Calculated properties

formula & symmetry & theory & mean atomic volume [Å³/atom] \\
\hline
monoclinic C$_{10}$H$_{8}$Br$_{2}$Cl$_{2}$CuN$_{2}$ & P2$_{1}$/c & r2SCAN+rVV10 & 12 \\
cubic Ba$_{2}$RhPdZn$_{6}$ & Fm-3m & DFT-r2SCAN & 23 \\
Tl2Sr2USe6 & C2/m, no. 12 & r2SCAN+rVV10 & 32 \\
rhombohedral VBSe$_{3}$ & R-3 & r2SCAN+rVV10 & 19 \\